Calculated properties

r2SCAN ΔSCF on r2SCAN+rVV10 geometries gives a Cl atom (bonded to Al of the surface; one of 2 alike) of reacted SnCl4 (split into Cl3Sn (on Al and Ni) and Cl (on Al and Ni)) on bare NiAl(110) surface (1.08 nm⁻² coverage) (remark: its lab check passed, but had no case like this; other products may be lower) a core-level Cl 2p3/2 binding energy (from the Fermi level, calibrated to one measured line) of 198.09 eV.
scalar-relativistic CCSD(T) predicts that an isolated pair of neutral Ru and Sn atoms (lowest electronic state found, head-on collision, by centre-of-mass energy) (remark: not checked against measurements) has a distance of closest approach (at 1 eV) of 1.918 Å, a distance of closest approach (at 3 eV) of 1.848 Å, a distance of closest approach (at 10 eV) of 1.691 Å, a distance of closest approach (at 30 eV) of 1.485 Å and a distance of closest approach (at 100 eV) of 1.210 Å.
rev-vdW-DF2 gives Mo(NH)Cl2* → MoCl2* + NH* on the Mo/N-terminated β-Mo2N(001) surface (remark: this method missed its lab check) an activation barrier from the adsorbed reactant of 1.03 eV.
r2SCAN+rVV10 predicts that one H2 molecule in TiO2 (amorphous) (guest at the saddle point in one glass model's migration bottleneck, inside a ring with 5 Ti and 5 O members, centred 1.64 Å from the nearest atom before gas insertion, tightest contact H to O 1.85 Å) (remark: a learned potential made the glass; for the intact gas, which may also react with the glass; a lower path may be missing) has a harmonic wavenumber of the guest with the glass held still (highest mode) of 4180 cm-1, a harmonic wavenumber of the guest with the glass held still (2nd highest mode) of 1050 cm-1, a harmonic wavenumber of the guest with the glass held still (3rd highest mode) of 940 cm-1, a harmonic wavenumber of the guest with the glass held still (4th highest mode) of 870 cm-1 and a harmonic wavenumber of the guest with the glass held still (5th highest mode) of 600 cm-1.
PBE0-D3(BJ) on r2SCAN+rVV10 geometries predicts that the reaction Si-O + H2O → Si-OH + H-O of one molecule with one Si-O bond in organosilica glass (SiCOH) with Si:CH3 = 3:1 (model composition Si30C10O55H30) (for one 1.64 Å Si–O bond selected for low transition-state energy, attacked Si coordinated by 3 O and 1 C, leaving O by 2 Si, Si–O–Si angle 124°) (remark: barely checked against measurements; the glass is a bond-switching model; probably about 0.2 eV too low, to judge by coupled cluster on molecules) has a transition-state energy (relative to the free gas and the empty glass) of 0.66 eV and an activation barrier (from the molecule's lowest state beside the bond) of 1.13 eV.
a collision-limit estimate on CCSD(T)//PBE0-D3(BJ) gives the gas-phase reaction Pd(PF3)3 → Pd(PF3)2 + PF3 (remark: not checked against measurements) a log10 of an upper bound on the high-pressure rate constant in s⁻¹ (200 °C) of 7.1, a log10 of an upper bound on the high-pressure rate constant in s⁻¹ (300 °C) of 9.0 and a log10 of an upper bound on the high-pressure rate constant in s⁻¹ (400 °C) of 10.3.
CCSD(T)//ωB97X-D3(BJ) gives the gas-phase ligand exchange SiH3N(CH3)2 + Zn(C2H5)2 → SiH3CH2CH3 + Zn(N(CH3)2)(C2H5) (remark: not checked against measurements) a reaction enthalpy at 298 K of 10.1 kJ/mol.
ωB97M-V without VV10//ωB97X-D3(BJ) predicts that gaseous CoOBr (name: bromooxocobalt) (remark: not checked against measurements) has a mean static electronic polarizability of 8.34 Å³.
DFT-r2SCAN predicts that the B_i defect in cobalt disilicide in Fm-3m, #225 (remark: not checked against measurements) has a formation energy relative to that of B's most stable site (extreme Co-rich limit, where a native defect costs no energy) of 1.67 eV, a formation energy relative to that of B's most stable site (extreme Si-rich limit, where a native defect costs no energy) of 2.61 eV and a formation energy relative to that of B's most stable site (chemical potentials midway between their two extremes) of 2.14 eV.
HSE06-D3(BJ)//r2SCAN+rVV10 predicts that the reaction HfH* + Cl* + H2(g) → HfH2* + HCl(g) at a top Hf atom (originally bonded to 4 O and 3 Cl) on chlorinated monoclinic HfO2(-111), with 9.2 Cl per nm² (1.31 nm² cell) (remark: not checked against measurements; includes the strain of a crowded layer; may include a rearrangement of the surface) has a reaction energy of the ligand's uptake of 1.27 eV.
HISS + transition-state theory with a kT/h prefactor gives a regular Al-O bond near the interface of Al2O3 on Al0.25Ga0.75N(0001) (1.6 Å into the amorphous Al2O3 from interface 1, the Ga face, (0001), of Al0.25Ga0.75N against Al2O3, total charge 0, reaction: among the atoms of Al-O + HF, a step that breaks O-Al, Al-F, O-H and Al-F and forms O-H, O-Al, Al-F and Al-F) (remark: one path at one site in one model; a more direct path may be much lower; not checked against measurements) a log10 of the zero-point-corrected forward rate per second (at 125 °C) of -17.8, a log10 of the zero-point-corrected forward rate per second (at 400 °C) of -5.0, a log10 of the zero-point-corrected reverse rate per second (at 125 °C) of 8.5 and a log10 of the zero-point-corrected reverse rate per second (at 400 °C) of 10.5.
r2SCAN+rVV10 predicts that wurtzite AlN with B on 16.7% of the cation sites, with the dopants filling adjacent basal planes in turn (stress-free, Al40B8N48 cell) has a static permittivity perpendicular to c (at fixed strain) of 8.51 and a static permittivity along c (at fixed strain) of 9.44.
HSE06 on r2SCAN geometries gives a Ga atom (bonded to 4 O; 2.95 Å from the defect) at interstitial H (charge -1; as a hydroxyl; nearest metals In at 2.7 Å, In at 2.8 Å, In at 2.9 Å, Ga at 2.9 Å and Ga at 2.9 Å) in amorphous In-Ga-Zn oxide (In:Ga:Zn = 2:1:1) (remark: such values missed their lab check; a learned potential made the glass; metals trap two of the electrons, and in HSE06 such forms are almost never as stable as charge +1; includes a lasting rearrangement of the glass) a quadrupole coupling C_Q of ⁷¹Ga of 13.5 MHz.
HSE06 on r2SCAN geometries gives interstitially incorporated La in H-containing amorphous SiOCN (11% H) (defect charge 0, energetically preferred site of each cell, arithmetic mean over cells) (remark: not checked against measurements; the glass is a bond-switching model; charge or spin leaves the guest in some cells) a solution energy (against a free La atom) of -5.13 eV.
ωB97X-D3(BJ) predicts that gaseous SiH2Me2⁺ (doublet, cation of: dimethylsilane) has a Si-H distance (center to ligand) of 1.473 Å, a shortest Si-C distance (center to ligand) of 1.831 Å, a longest Si-C distance (center to ligand) of 2.243 Å, a C-Si-C angle of 103 degrees, a smallest C-Si-H angle of 96 degrees and a largest C-Si-H angle of 119 degrees.
harmonic transition-state theory on RPBE//rev-vdW-DF2 predicts that the splitting of adsorbed SiCl3F into adsorbed SiCl2F and one chlorine adatom on the silicon-terminated (10-11) plane of hexagonal MoSi2 has a log10 of the backward rate constant in s⁻¹ (300 °C, per site at unit coverages) of 1.8 and a log10 of the reaction probability per collision from the gas (300 °C) of -15.0.
DFT-r2SCAN predicts that an In atom (bonded to 6 O at 2.08 to 2.45 Å) in a-InGaZnO4 at a low density of 5.53 g/cm³ (undefected host, quenched structure no. 2) (remark: such values missed their lab check, which had only other elements; a learned potential made the glass) has a quadrupole coupling C_Q of ¹¹⁵In of 248 MHz and a field-gradient asymmetry η of 0.79.
B2GP-PLYP-D3(BJ)//ωB97X-D3(BJ) predicts that the gas-phase dissociative ionization e⁻ + iPr-fmd → (CH3)2CHNCH + NiPr⁺ (rearranged) + 2 e⁻ (parent molecule: the neutral radical of the N,N'-diisopropylformamidinato ligand) (remark: not checked against measurements) has a thermochemical threshold energy at 0 K of 9.88 eV.
transition-state theory on RPBE//r2SCAN+rVV10 gives the etch step (*Si)SiH(OH)2 → *SiH + Si(OH)2(g) (Si(OH)2 leaving) on Si(111) with a full layer of H, one on each top Si atom (surface area of 1.15 nm² per cell) (remark: r2SCAN+rVV10 missed its lab check on barriers) a log10 of the rate constant of crossing the barrier in s⁻¹ (25 °C) of -20.3, a log10 of the rate constant of crossing the barrier in s⁻¹ (250 °C) of -6.0 and a log10 of the rate constant of crossing the barrier in s⁻¹ (600 °C) of 1.6.
LDA on PBEsol geometries gives randomly placed Pt vacancies in PtSi in Pnma (3.0 per 100 lattice sites, or 6% of the Pt sites) (remark: the perfect host distorts too) a density of states at the Fermi level of 0.23 states/(eV atom).
ωB97M-V//ωB97X-D3(BJ) gives gaseous Ni(MeCp) (name: (methylcyclopentadienyl)nickel) a Ni 3d share of the orbital emptied by vertical ionization of 68 %, a C 2p share of the orbital emptied by vertical ionization of 28 % and a root-mean-square radius of the orbital emptied by vertical ionization of 1.4 Å.
r2SCAN-D4//ωB97X-D3(BJ) gives the gas-phase dissociation AsH2(NEtMe) → AsH2 + NEtMe (remark: not checked against measurements) a bond dissociation energy at 0 K of 1.98 eV.
r2SCAN+rVV10 predicts that rutile TiO2 with 1 Al for Ti and 1 Ta for Ti in 8 formula units (lowest arrangement found, (001) film at +2% biaxial strain, space group Cm, the ideal rutile cell's axes a ≤ b) (remark: not checked against measurements) has a lattice constant a of 4.672 Å, a lattice constant b of 4.672 Å, a lattice constant c of 2.925 Å, a volume per formula unit of 31.92 Å³ and a largest deviation of a cell angle from 90° of 0.3 degrees.
transition-state theory on HSE06-D3(BJ)//r2SCAN+rVV10 gives the reaction [C4H10O3Si]H* + MoO2Cl2 → [C4H10O3Si]MoO2Cl* + HCl at a full inhibitor layer of butyltrihydroxysilane (bound by Si(nBu)(OH)3 + OH* → SiC4H11O3* + H2O; 3.6 per nm²) on amorphous Al2O3 with 7.2 OH/nm² (1.11 nm² slab cell, gas phase at 10 Pa) (remark: not checked against measurements; an unconfirmed saddle; one patch of a glass that a learned potential made; the slab has a lower form; with estimated vibrations) a log10 of the net rate per site in s⁻¹, ignoring competing reactions (250 °C) of -0.9, a log10 of the net rate per site in s⁻¹, ignoring competing reactions (400 °C) of -0.8 and a log10 of the net rate per site in s⁻¹, ignoring competing reactions (550 °C) of -0.6.